InxGa1−xP (x = 0.8125)/In0.6875Al0.3125As0.4375P0.5625 heterojunction grown on In0.625Al0.375As(001) by HSE06 with spin–orbit coupling => CBO (In0.6875Al0.3125As0.4375P0.5625 − In0.8125Ga0.1875P) 0.158 eV, VBO (In0.8125Ga0.1875P − In0.6875Al0.3125As0.4375P0.5625) -0.00546 eV, calculated band gap of In0.8125Ga0.1875P 1.28 eV, calculated band gap of In0.6875Al0.3125As0.4375P0.5625 1.43 eV